{"compound": "GaIn₅N₆", "space_group": "#157", "method": "r2SCAN+D3(BJ)-ATM", "mean electron effective mass [electron masses]": 0.04}